Computed values

1. tetragonal lead titanium oxide, Y on the Pb site (YPb): DD-RSH-CAM (remark: a further charge may be stable; this method missed its lab check) q_max (stable charge states) 1 e, lowest stable defect charge state 0.00 e